Task: estimate the PBEsol result for CdAl2O4 [R3m] (remark: doubtful: the cell is unstable against strain in DFT).
Answer: bulk elastic modulus 181 GPa